Within PBE, trigonal Mg3SSe2 (space group #156) is found to have an atomic volume of 25.6 A^3/atom.